First-principles data

When MoPdSe4 [P21/c] is calculated with r²SCAN (remark: doubtful: the cell and its end members may not have kept one structure), the energy of mixing from PdSe2 and MoSe2 in the Pbca structure is -1.131 meV/atom.